Simulation summary

Within PET-OMat-S (machine-learned potential), rhombohedral Al₄InN₂As₃ (R3m) is found to have a volume of 19 Å³ per atom.

Within r2SCAN, monoclinic Y₄N₂STe₂ (C2/m) (+1.6% uniaxial strain along [001]) is found to have an energy relative to the unstrained cell of 0.904 meV/atom and a uniaxial stress, positive in tension of 0.808 GPa.